{"compound": "Si4O5N2 on Si(001)", "system": "O atom (bonded to 2 Si at 1.63 to 1.64 Å with an angle of 130°; 0.2 Å from the defect's centre; 3.2 Å into the amorphous Si4O5N2 from the interface) at an N vacancy (charge 0; spin moment 1 μB; 3.0 Å into the amorphous Si4O5N2 from the interface) in a stack", "method": "HSE06 ΔSCF", "remark": "atoms' shifts narrowly missed their lab check; one small model of the interface; the mean of any spin-split line; atoms move off their sites", "O 1s binding energy shift relative to the average inside the defect-free amorphous Si4O5N2 [eV]": -0.63}
{"compound": "H2 adsorbed on Ir(111) precovered with 2.5 Me-amd per nm²", "system": "1.61 nm² cell, Me-amd: N,N'-dimethylacetamidinate", "method": "optB88-vdW//rev-vdW-DF2", "remark": "the same calculation in rev-vdW-DF2 missed its lab check on clean surfaces", "adsorption energy E_ads (negative = bound) [eV]": -0.13}
{"compound": "an extra Pd atom in amorphous Hf41Si11N48", "system": "relaxed from the largest voids, mean over sites", "method": "DFT (r2SCAN)", "remark": "this method missed its lab check; a learned potential made the glass; single hops understate the barrier to diffusion", "lowest single-hop migration barrier [eV]": 1.46, "solution energy at the saddle point of the lowest-barrier hop, relative to bulk Pd [eV]": 0.95}
{"compound": "N2H4 adsorbed on Rh(211) precovered with 1.7 acac per nm²", "system": "1.78 nm² cell, acac: acetylacetonate", "method": "optB88-vdW//rev-vdW-DF2", "remark": "the same calculation in rev-vdW-DF2 missed its lab check on clean surfaces; the clean surface's cell may differ in width", "weakening of adsorption relative to the clean surface (positive if weaker) [eV]": -0.07}
{"compound": "bare Al(111) slab", "system": "O atom (in C4H10AlO; bonded to C and Al, and to Al of the surface) of the adsorbed product of the step AlMe2(OiPr) → AlMe(OiPr)* + Me*, adsorbate coverage of 0.91 per nm²", "method": "r²SCAN on r²SCAN+rVV10 geometries", "remark": "the product may have lower forms", "ground-state partial charge on O from Bader analysis [e]": -1.50, "Bader charge of O with the core hole (hole charge included) [e]": -0.90, "extra electrons in the adsorbate's Bader volumes with the core hole relative to the ground state (overestimate of charge transfer)": 1.00}
{"compound": "rhombohedral BaTiO3", "space_group": "R3m", "system": "Ni on Ba's site", "method": "r²SCAN with HSE06 band edges", "remark": "such peaks were too low in GaN; this method missed its lab check on levels", "photoluminescence peak energy for radiative recombination of a conduction-band electron with the defect in charge state +1 [eV]": 1.02}
{"compound": "polar Pca2₁ ZrO2 containing Lu on 6.25% of cation sites together with compensating O-site vacancies on 1.56% of O sites", "system": "Zr30Lu2O63 SQS (one configuration), (001) film strained biaxially by +2%, collective polarization reversal with role reversal of polar and spacer layers", "method": "r²SCAN+rVV10", "V/N_cation at the transition state [Å3]": 35.34, "calculated electronic band gap (at the transition state) [eV]": 3.85}
{"compound": "solution-phase oxidation of the Ge-Ge linkage of Ge(OH)3-GeH3 (a molecular cluster representing germanium) by H2O2 together with HF in water", "system": "nonconcerted oxidation, 3 additional explicit H₂O, 1 M preformed etchant complex", "method": "ωB97M-V/C-PCM//B3LYP-D4", "remark": "this method missed its lab check; the change with temperature is unreliable; B3LYP-D4 and ωB97M-V disagree, so the saddle may be misplaced; ωB97M-V's barriers for Ge and SiGe are far above those from measured etch rates", "lg(k/s⁻¹) per bond from Eyring theory at 80 °C and c(preassociated etchant) = 1 mol/L": -5.5}
{"compound": "amorphous In-Ga-Zn-O (In:Ga:Zn = 4:1:1)", "system": "O atom (of a hydroxyl; neighbours In at 2.14 Å (which has 5 O), Zn at 2.21 Å (4 O), In at 2.27 Å (6 O); H at 0.984 Å; 0.98 Å from the defect) at interstitial H (charge -1; as a hydroxyl; nearest metals In at 2.4 Å, Ga at 2.5 Å, In at 2.5 Å, In at 2.6 Å and Zn at 2.7 Å)", "method": "LAK ΔSCF on r²SCAN geometries", "remark": "a learned potential made the glass; it may ionize in a larger cell; metals trap two of the electrons, and in HSE06 such forms are almost never as stable as charge +1; includes a lasting rearrangement of the glass; without the cell's charged background, about 0.2 eV higher per unit of positive charge", "oxygen 1s core-level binding energy minus its mean value in the film without defects [eV]": 2.07}
{"compound": "Zn_Hf near the a-HfO2/a-InGa3Zn2O8 interface", "system": "site in the amorphous HfO2 film, 1.7 Å off interface 1, CN = 6 (O)", "method": "hybrid DFT (HSE06)", "remark": "one site in one model; a metastable level; not converged with the cell's size; this method missed its lab check", "Et − Ev (-1/-2), a-InGa3Zn2O8 [eV]": 1.65, "(-1/-2) charge transition level below the CBM of amorphous InGa3Zn2O8 [eV]": 1.21, "Et − Ev (-1/-2), a-HfO2 [eV]": 1.10, "(-1/-2) charge transition level below the CBM of amorphous HfO2 [eV]": 4.45}
{"compound": "aqueous conversion of [Ga(C7H4O3)(H2O)4]⁺ (octahedral, singlet, ligand bound by 1 carboxyl O and 1 phenolic O) to [Ga(C7H5O3)(OH)(H2O)4]⁺ (octahedral, singlet, ligand bound by 1 carboxyl O, protonated at phenolic O)", "system": "balanced by liquid water; ligand, in any protonation state: salicylate", "method": "ωB97M-V/SMD//B3LYP-D4 with 12 explicit outer waters and a learned potential's vibrations", "remark": "not checked against measurements; unsure by about 10 kJ/mol", "standard-state Gibbs free energy change (25 °C) [kJ/mol]": 19.0}
{"compound": "amorphous Ga-Zn-O with Ga:Zn = 2:1", "system": "O atom (of those within 4 Å) whose 1s level changes most at an O vacancy (charge +2)", "method": "HSE06 on r²SCAN geometries", "remark": "such values missed their lab check; a learned potential made the glass; some sites include a lasting rearrangement of the glass", "mean magnitude of the ¹⁷O quadrupolar coupling constant C_Q over 34 sites [MHz]": 5.15, "¹⁷O NMR quadrupolar coupling magnitude abs(C_Q), lowest of 34 sites [MHz]": 2.36, "maximum magnitude of the ¹⁷O quadrupolar coupling constant C_Q over 34 sites [MHz]": 7.48, "spread (1 s.d.) in the absolute value of the nuclear quadrupole coupling constant C_Q of ¹⁷O among 34 sites [MHz]": 1.30, "mean absolute nuclear quadrupole coupling constant C_Q of oxygen-17 across the 14 sites bonded to 2 gallium and 1 zinc neighbours [MHz]": 5.48, "mean absolute nuclear quadrupole coupling constant C_Q of oxygen-17 across the 3 sites bonded to 2 gallium and 2 zinc neighbours [MHz]": 2.72}
{"compound": "zinc-blende GaP", "space_group": "F-43m", "system": "Au on Ga's site, charge -2", "method": "DFT (r2SCAN)", "remark": "such values missed their lab check, which had only other elements; one k-point can split like atoms by about 0.3 eV", "P 2p core-electron binding energy shift ΔCEBE referenced to defect-free bulk (initial-state model, mean of 4 atoms at a distance of 2.4 Å from the defect centre) [eV]": -0.95, "Ga 2p core-electron binding energy shift ΔCEBE referenced to defect-free bulk (initial-state model, mean of 12 atoms at a distance of 3.8 Å from the defect centre) [eV]": -0.71}
{"compound": "baddeleyite (zirconia)", "system": "Cl-Ge pair (Cl_{O}–Ge_{Zr}), charge 0, spin 1/2, on the O site with 3 Zr at a mean 2.09 Å, about C1 symmetry, nucleus: O with 3 Zr at 2.11 to 2.19 Å, 2.49 Å from the atom with the most spin", "method": "r²SCAN on HSE06 geometries", "remark": "this charge is never the stable one; in a test radical the isotropic part was over 25% off the all-electron value", "isotropic hyperfine interaction with the oxygen-17 nucleus [MHz]": -34.4, "axial component of the ¹⁷O hyperfine tensor, (A∥ − A_iso)/2 [MHz]": -5.86}
{"compound": "amorphous In-Ga-Zn oxide (In:Ga:Zn = 1:1:2)", "system": "O atom (bonded to 1 Ga and 3 Zn at 1.87 to 2.02 Å), defect-free, quenched sample 8", "method": "DFT (r2SCAN)", "remark": "such values missed their lab check; a learned potential made the glass", "¹⁷O quadrupolar coupling constant C_Q [MHz]": -1.76, "quadrupole asymmetry parameter η": 0.83}
{"compound": "a bilayer of WSSe (S-W-Se from the bottom) on WSSe (Se-W-S from the bottom) in AbA AbA stacking", "system": "under a vertical pressure of 2 GPa, sites lettered from the bottom, anions in capitals", "method": "HSE06-D3(BJ) on r²SCAN+rVV10 geometries", "remark": "not checked against measurements; sensitive to the layer spacing, which this method didn't relax", "energy (enthalpy) difference with respect to the AbA BcB configuration [meV per unit cell]": 200.79}